DFT results

formula	space group	functional	remark	result
orthorhombic Fe2Mo3O8	Cmc21	r2SCAN+U	has imaginary modes	most imaginary phonon frequency -55 cm⁻¹; phonon cutoff frequency 824 cm⁻¹
monoclinic LuFe2O4	Pm	r2SCAN+U	has imaginary modes	most imaginary phonon frequency -31 cm⁻¹; phonon cutoff frequency 722 cm⁻¹
tetragonal NH4AgMoS4	I-4	r2SCAN+rVV10	has imaginary modes	most imaginary phonon frequency -166 cm⁻¹; phonon cutoff frequency 3373 cm⁻¹; maximum ω_LO(Γ) 3373 cm⁻¹
rhombohedral Ba3AgPdO6	R-3c	DFT-r2SCAN	has imaginary modes	most imaginary phonon frequency -169 cm⁻¹
double perovskite Sr2NiTeO6	C2/m	r2SCAN+U	has imaginary modes	most imaginary phonon frequency -37 cm⁻¹; phonon cutoff frequency 762 cm⁻¹
cubic TiW3N4	Pm-3m	DFT-r2SCAN	has imaginary modes	most imaginary phonon frequency -367 cm⁻¹; phonon cutoff frequency 604 cm⁻¹
cubic Zr6Rh7Al16	Fm-3m	DFT-r2SCAN	has imaginary modes	most imaginary phonon frequency -37 cm⁻¹; phonon cutoff frequency 396 cm⁻¹
tetragonal AgAsSe2	P4mm	DFT-r2SCAN	has imaginary modes	most imaginary phonon frequency -114 cm⁻¹